Hg7SeSTe5 [Cm], (001) biaxial strain, ε = +1.5% by DFT-LDA => longest distance from Te to its first shell of neighbours 2.823 Å, strain normal to the (001) plane -1.389 %
Mo4S3Te5 [Cm], -2.4% axial strain in the [010] direction by r²SCAN+rVV10 => longest distance from Te to its first shell of neighbours 2.744 Å, mean transverse strain 0.493 %
Cd3SSeTe [Imm2], +1% biaxial strain in the (001) plane by DFT (PBE) => longest distance from Te to its first shell of neighbours 2.831 Å, strain normal to the (001) plane -1.422 %
Mg3SeTe2 [Imm2], (010) biaxial strain, ε = +2.25% by r2SCAN meta-GGA => longest distance from Te to its first shell of neighbours 2.812 Å, strain normal to the (010) plane -1.807 %
Ge8S3Se2Te3 [C2/m], 6 GPa by r2SCAN meta-GGA => longest distance from Te to its first shell of neighbours 2.877 Å, change in volume -11.72 %
K2PbSiTe4 [C2/m], +0.75% biaxial strain in the (001) plane by DFT (PBE) => longest distance from Te to its first shell of neighbours 2.849 Å, strain normal to the (001) plane -0.502 %
SnGeTe2 [Pmn21], -2.25% biaxial strain in the (010) plane by rVV10 => longest distance from Te to its first shell of neighbours 3.035 Å, strain normal to the (010) plane 0.846 %
Zn4Te2SSe [Amm2] by DFT (PBEsol) => longest distance from Te to its first shell of neighbours 2.609 Å
Hg2ZnTe3 [Imm2], -2.25% axial strain in the [100] direction by DFT (PBE) => longest distance from Te to its first shell of neighbours 2.872 Å, mean transverse strain 0.681 %
MnSeTe [P21/c], +1.2% uniaxial strain along [001] by DFT (PBEsol) => longest distance from Te to its first shell of neighbours 2.858 Å, mean transverse strain -0.141 %
SnGeSeTe [Pmm2] by DFT (PBEsol) => longest distance from Te to its first shell of neighbours 3.104 Å
MnAl2Te4 [Fmm2], (001) biaxial strain, ε = -2.4% by DFT (PBEsol) => longest distance from Te to its first shell of neighbours 2.657 Å
WMo3Te8 [Pmm2], +1% axial strain in the [001] direction by rev-vdW-DF2 => longest distance from Te to its first shell of neighbours 2.741 Å, mean transverse strain -0.219 %
WMo3S6Te2 [Imm2] by r²SCAN+D3(BJ) => longest distance from Te to its first shell of neighbours 2.708 Å
W3MoSe2Te6 [Pm], (001) biaxial strain, ε = -1% by PBE+D3(BJ) => longest distance from Te to its first shell of neighbours 2.810 Å, strain normal to the (001) plane 1.229 %